Calculated properties

NaFeClBr3 (space group P1, No. 1) was studied in hybrid DFT (HSE06), where its magnetic moment equals 0.0 μB per atom.
Within BLYP, FeNi2Se4 (space group C2/m, No. 12) (two-up, one-down spin sequence) is found to have a magnetic moment of 0.0 μB per atom.